First-principles data

C40H32N2O2 (C2) | r2SCAN+rVV10 | abs(C_Q) for N: 3.80 MHz | highest pure quadrupole resonance frequency of nitrogen: 2.91 MHz
SrLaS2F (P4/nmm) | DFT (r2SCAN) | abs(C_Q) for La: 47.1 MHz | highest pure quadrupole resonance frequency of lanthanum: 10.1 MHz | fluorine electric field gradient (V_zz): 0.30 ×10²¹ V/m² | asymmetry parameter η of the F EFG tensor: 0.00
Cl8Hg2KRu (P-1) | r2SCAN+rVV10 | abs(C_Q) for Ru: 198 MHz | highest pure quadrupole resonance frequency of ruthenium: 59.3 MHz
AlFe2W (P4/mmm) | DFT (r2SCAN) | abs(C_Q) for Al: 2.64 MHz | highest pure quadrupole resonance frequency of aluminum: 0.791 MHz
Cu4Ge3InSr2 (P-4m2) | DFT (r2SCAN) | abs(C_Q) for In: 205 MHz | highest pure quadrupole resonance frequency of indium: 34.1 MHz
Mn9Mo2Sc (C2) | DFT (r2SCAN) | abs(C_Q) for Mo: 1.51 MHz | highest pure quadrupole resonance frequency of molybdenum: 0.412 MHz
BCo (Pnma) | DFT (r2SCAN) | abs(C_Q) for B: 0.139 MHz | highest pure quadrupole resonance frequency of boron: 0.079 MHz
Al4CrZr (Pmma) | DFT (r2SCAN) | abs(C_Q) for Cr: 1.31 MHz | highest pure quadrupole resonance frequency of chromium: 0.697 MHz
PrPd2Al (Pnma) | DFT (r2SCAN) | abs(C_Q) for Al: 7.11 MHz | highest pure quadrupole resonance frequency of aluminum: 2.13 MHz
AlCuMg14O16 (Pmmm) | DFT (r2SCAN) | abs(C_Q) for Al: 15.5 MHz | highest pure quadrupole resonance frequency of aluminum: 4.41 MHz
SrLaPt2Zn2 (P-3m1) | DFT (r2SCAN) | abs(C_Q) for La: 21.6 MHz | highest pure quadrupole resonance frequency of lanthanum: 4.63 MHz | zinc electric field gradient (V_zz): 9.95 ×10²¹ V/m² | asymmetry parameter η of the Zn EFG tensor: 0.00 | abs(C_Q) for Zn: 29.3 MHz | highest pure quadrupole resonance frequency of zinc: 8.80 MHz
Ag2Cl6CsSb (R3) | r2SCAN+rVV10 | abs(C_Q) for Sb: 76.1 MHz | highest pure quadrupole resonance frequency of antimony: 22.8 MHz
LaAl3Ge3 (R-3) | DFT (r2SCAN) | abs(C_Q) for Al: 0.967 MHz | highest pure quadrupole resonance frequency of aluminum: 0.266 MHz | germanium electric field gradient (V_zz): 4.50 ×10²¹ V/m² | asymmetry parameter η of the Ge EFG tensor: 0.79 | abs(C_Q) for Ge: 21.3 MHz | highest pure quadrupole resonance frequency of germanium: 3.37 MHz
AlAsBa2Se5 (Pnma) | r2SCAN+rVV10 | abs(C_Q) for Al: 4.71 MHz | highest pure quadrupole resonance frequency of aluminum: 1.27 MHz | arsenic electric field gradient (V_zz): -13.6 ×10²¹ V/m² | asymmetry parameter η of the As EFG tensor: 0.30 | abs(C_Q) for As: 102 MHz | highest pure quadrupole resonance frequency of arsenic: 52.0 MHz
AsTaZr (I4/mmm) | DFT (r2SCAN) | abs(C_Q) for Ta: 1977 MHz | highest pure quadrupole resonance frequency of tantalum: 422 MHz | arsenic electric field gradient (V_zz): 0.40 ×10²¹ V/m² | asymmetry parameter η of the As EFG tensor: 0.00 | abs(C_Q) for As: 3.02 MHz | highest pure quadrupole resonance frequency of arsenic: 1.51 MHz
CuIn2O8Pu (P-1) | r2SCAN+U | abs(C_Q) for In: 136 MHz | highest pure quadrupole resonance frequency of indium: 20.9 MHz
AsCaMgSbSr (Cmc2_1) | r2SCAN+rVV10 | abs(C_Q) for As: 36.4 MHz | highest pure quadrupole resonance frequency of arsenic: 18.9 MHz
BaMgAs2 (I4/mmm) | r2SCAN+rVV10 | abs(C_Q) for Mg: 0.546 MHz | highest pure quadrupole resonance frequency of magnesium: 0.164 MHz
CoCsO2 (Cmce) | r2SCAN+U | abs(C_Q) for Co: 148 MHz | highest pure quadrupole resonance frequency of cobalt: 29.9 MHz
BeTe2Zn (P-4m2) | r2SCAN+rVV10 | abs(C_Q) for Be: 0.080 MHz | highest pure quadrupole resonance frequency of beryllium: 0.040 MHz | tellurium electric field gradient (V_zz): -2.43 ×10²¹ V/m² | asymmetry parameter η of the Te EFG tensor: 0.16
Cl6CuKNp (P-31c) | r2SCAN+U+rVV10 | abs(C_Q) for Cu: 1.98 MHz | highest pure quadrupole resonance frequency of copper: 0.989 MHz | chlorine electric field gradient (V_zz): -4.94 ×10²¹ V/m² | asymmetry parameter η of the Cl EFG tensor: 0.30 | abs(C_Q) for Cl: 9.77 MHz | highest pure quadrupole resonance frequency of chlorine: 4.96 MHz
As2Ba6NSe (P2_1/c) | r2SCAN+rVV10 | abs(C_Q) for N: 0.439 MHz | highest pure quadrupole resonance frequency of nitrogen: 0.389 MHz | selenium electric field gradient (V_zz): 3.79 ×10²¹ V/m² | asymmetry parameter η of the Se EFG tensor: 0.98
CuInTiS4 (Imma) | DFT (r2SCAN) | abs(C_Q) for In: 148 MHz | highest pure quadrupole resonance frequency of indium: 24.7 MHz | titanium electric field gradient (V_zz): 0.85 ×10²¹ V/m² | asymmetry parameter η of the Ti EFG tensor: 0.27 | abs(C_Q) for Ti: 5.08 MHz | highest pure quadrupole resonance frequency of titanium: 1.08 MHz
MgGaVO4 (P4122) | r2SCAN+U | abs(C_Q) for Ga: 6.06 MHz | highest pure quadrupole resonance frequency of gallium: 3.44 MHz | vanadium electric field gradient (V_zz): -7.04 ×10²¹ V/m² | asymmetry parameter η of the V EFG tensor: 0.79 | abs(C_Q) for V: 8.85 MHz | highest pure quadrupole resonance frequency of vanadium: 1.77 MHz